Calculated properties

r2SCAN meta-GGA run on tetragonal SmMg2H7 (samarium magnesium hydride) [P4_12_12, #92], (101) facet, terminated by H (out of Mg2H3) over MgH (out of Mg2H3), Mg, a half-occupied layer of H and H, from the bulk band edges (remark: 4f levels left out) finished: EA = 2.1 eV
HSE06 hybrid DFT run on triclinic Na3CoO3 (sodium cobalt oxide) [P-1, #2], (11-2) facet, terminated by Na over O, from the bulk band edges finished: EA = 1.2 eV
HSE06 hybrid DFT run on monoclinic Hg2ZnTe3 (mercury zinc telluride) [Cc, #9], (010) facet, terminated by Te over HgZnTe, from the bulk band edges finished: EA = 4.7 eV
r2SCAN+rVV10 run on LiNO3·3H2O [Cmcm], (110) surface, ending in half a plane of Li over 2 O, from the bulk band edges finished: EA = 3.5 eV
r2SCAN+U run on monoclinic BaMn(PO4)F2 [P2_1/c, #14], (001) facet, terminated by O over O (out of BaPO), F, BaP (out of BaPO) and O, from the bulk band edges finished: EA = 5.6 eV
r2SCAN meta-GGA run on monoclinic La4PdO7 (lanthanum palladium oxide) [C2/m, #12], (20-1) facet, terminated by O over La, from the bulk band edges finished: EA = 3.7 eV
r2SCAN meta-GGA run on orthorhombic CdSO4 [Cmcm, #63], (112) facet, terminated by O over O and O, from the bulk band edges finished: EA = 4.4 eV
r2SCAN meta-GGA run on orthorhombic PbTi2O5 (lead titanium oxide) [Pmmn, #59], (010) facet, terminated by O over Ti, O and PbO, from the bulk band edges finished: EA = 3.5 eV
r2SCAN+U run on Li3TiF6 [C2/c], (110) surface, ending in F (out of 4 F) over Li, from the bulk band edges finished: EA = 2.7 eV
r2SCAN meta-GGA run on triclinic Ca2(Se2O5)(SeO3) [P-1, #2], (010) facet, terminated by O over O, Se and Se, from the bulk band edges finished: EA = 2.7 eV
r2SCAN meta-GGA run on orthorhombic NaUO2(BO3) [Pbcm, #57], (101) facet, terminated by 2 O (out of NaO3) over O (out of OB), B (out of OB), NaO (out of NaO3) and U, from the bulk band edges finished: EA = 5.0 eV
HSE06 hybrid DFT run on YScN2 [R-3m], (10-14) surface, ending in YScN2 over YScN2, from the bulk band edges finished: EA = 2.9 eV
HSE06 hybrid DFT run on cubic Y4C3 (yttrium carbide) [I-43d, #220], (100) facet, terminated by a half-occupied layer of C over 2 Y, from the bulk band edges finished: EA = 2.2 eV
r2SCAN meta-GGA run on monoclinic Sr2SiS4 [P2_1/m, #11], (001) facet, terminated by Sr over S, from the bulk band edges finished: EA = 1.1 eV
r2SCAN meta-GGA run on monoclinic Ba3Ca2Si2N6 [C2/c, #15], (001) facet, terminated by Ba over N, from the bulk band edges finished: EA = 0.0 eV
r2SCAN meta-GGA run on orthorhombic CuAlSeS [I2_12_12_1, #24], (011) facet, terminated by Cu over S, from the bulk band edges finished: EA = 3.5 eV
HSE06 hybrid DFT run on hexagonal Gd3CdAlS7 (gadolinium cadmium aluminum sulfide) [P6_3, #173], (11-20) facet, terminated by Gd over GdS3, S, Gd and S, from the bulk band edges finished: EA = 1.9 eV
r2SCAN meta-GGA run on PbFCl-type NdSeF, (001) facet, terminated by Se over Nd, from the bulk band edges (remark: 4f levels left out) finished: EA = 5.0 eV
HSE06 hybrid DFT run on triclinic RbNbO3, (001) facet, terminated by a half-occupied layer of Rb over Rb and O, from the bulk band edges finished: EA = 0.1 eV
r2SCAN meta-GGA run on rhombohedral SrGa2Sb2O7 [R32, #155], (0001) facet, terminated by a half-occupied layer of O over Sb, from the bulk band edges finished: EA = 3.0 eV
HSE06 hybrid DFT run on spinel Ge3N4, (111) facet, terminated by a half-occupied layer of Ge over Ge and 4 N, from the bulk band edges finished: EA = 3.0 eV
r2SCAN meta-GGA run on BaTiSi3O9 [P-6c2], (0001) surface, ending in half a plane of BaTi over 3 O, from the bulk band edges finished: EA = 0.3 eV
r2SCAN meta-GGA run on Ca3Si2O7 [Ima2], (100) surface, ending in half a plane of Ca over O, from the bulk band edges finished: EA = 1.3 eV
r2SCAN meta-GGA run on Ag2GeSeS2 [Cmc21], (110) surface, ending in GeSeS over Ag, from the bulk band edges finished: EA = 5.0 eV
r2SCAN meta-GGA run on Zn2HfO4 [C2/m], (201) surface, ending in O over Zn, from the bulk band edges finished: EA = 3.2 eV
r2SCAN+rVV10 run on tetragonal BaGaAlSe4 (barium gallium aluminum selenide) [P4/nbm, #125], (100) facet, terminated by 2 Se over BaGaAl, from the bulk band edges finished: EA = 3.9 eV
HSE06 hybrid DFT run on rhombohedral Y6ZrO12 (yttrium zirconium oxide) [R-3, #148], (21-31) facet, terminated by 3 O over O, from the bulk band edges finished: EA = 4.7 eV
HSE06 hybrid DFT run on SI2O6 [C2/c], (001) surface, ending in O over 2 O, from the bulk band edges finished: EA = 4.9 eV
HSE06 hybrid DFT run on rhombohedral LiRhF6 (lithium rhodium fluoride) [R-3, #148], (0001) facet, terminated by a half-occupied layer of Li over 3 F, from the bulk band edges finished: EA = 8.6 eV
r2SCAN meta-GGA run on rhombohedral AgSn2(PO4)3 [R-3c, #167], (01-12) facet, terminated by a half-occupied layer of AgO2 over PO2, from the bulk band edges finished: EA = 4.8 eV
r2SCAN meta-GGA run on tetragonal BeGeP2 [I-42d, #122], (001) facet, terminated by a half-occupied layer of P over BeGe, from the bulk band edges finished: EA = 4.6 eV
HSE06 hybrid DFT run on monoclinic ordered BeSnAs0.5P1.5 [C2, #5], (001) facet, terminated by a half-occupied layer of As over Sn, from the bulk band edges finished: EA = 3.5 eV